Calculated properties

K3Ce2PaTe6 in C2/m | r2SCAN+rVV10 | sizes of spin moments (with spin-orbit coupling, Ce) 1.15 μB | sizes of spin moments (with spin-orbit coupling, Pa) 1.30 μB | net spin moment (with spin-orbit coupling) 3.88 μB per formula unit
U4PS3 in R-3m | r2SCAN meta-GGA | sizes of spin moments (with spin-orbit coupling, U) 1.98 μB | net spin moment (with spin-orbit coupling) 9.25 μB per formula unit
Na3Ce2ThS6 in C2/m | r2SCAN meta-GGA | sizes of spin moments (with spin-orbit coupling, Ce) 1.09 μB
PuTiI4 in C2/m | r2SCAN+U+rVV10 | sizes of spin moments (with spin-orbit coupling, Pu) 5.23 μB | sizes of spin moments (with spin-orbit coupling, Ti) 1.88 μB | net spin moment (with spin-orbit coupling) 7.87 μB per formula unit
HfMn2Pt5 in I4/mmm | r2SCAN meta-GGA | sizes of spin moments (with spin-orbit coupling, Mn) 3.96 μB
CsPuSiS4 in P-1 | r2SCAN+rVV10 | sizes of spin moments (with spin-orbit coupling, Pu) 4.59 μB | net spin moment (with spin-orbit coupling) 4.85 μB per formula unit
Al4Pu4O11 in Pm | r2SCAN+U | sizes of spin moments (with spin-orbit coupling, Pu) 4.38 μB
TiNi2Pt8 in C2/m | r2SCAN meta-GGA | sizes of spin moments (with spin-orbit coupling, Ni) 0.87 μB | sizes of spin moments (with spin-orbit coupling, Pt) 0.14 μB | net spin moment (with spin-orbit coupling) 2.56 μB per formula unit
Ce4B4I5 in C2/m | r2SCAN+rVV10 | sizes of spin moments (with spin-orbit coupling, Ce) 0.96 μB
Rb4Ag3NpBr12 in Im-3m | r2SCAN+U | sizes of spin moments (with spin-orbit coupling, Np) 2.86 μB
Cm(H2PO2)3·H2O in P-1 | r2SCAN+rVV10 | sizes of spin moments (with spin-orbit coupling, Cm) 6.30 μB | net spin moment (with spin-orbit coupling) 6.84 μB per formula unit
La4FeSb2Se10 in Pbcm | r2SCAN+rVV10 | sizes of spin moments (with spin-orbit coupling, Fe) 3.23 μB
RbAg2OsBr8 in P-1 | r2SCAN+rVV10 | sizes of spin moments (with spin-orbit coupling, Os) 1.23 μB
C14H8Br2N2O2Re in P-1 | r2SCAN+rVV10 | sizes of spin moments (with spin-orbit coupling, Re) 0.31 μB
CuCr2WO8 in Cmmm | r2SCAN+U | sizes of spin moments (with spin-orbit coupling, Cu) 0.90 μB | sizes of spin moments (with spin-orbit coupling, Cr) 2.00 μB | net spin moment (with spin-orbit coupling) 3.00 μB per formula unit
Hf2VRh in P4/mmm | r2SCAN meta-GGA | sizes of spin moments (with spin-orbit coupling, V) 2.13 μB